[r2SCAN] Mg3ZnO4 (space group C2/m) (remark: doubtful: it includes the strain energy of another functional's geometry): formation energy from the elements = -2.7 eV atom⁻¹